formula	space group	method	remark	highest-frequency Γ mode without LO–TO splitting [cm⁻¹]
Li2HgGeO4	C2221	SevenNet-0+D3(BJ) (machine-learned potential)	without LO-TO splitting	685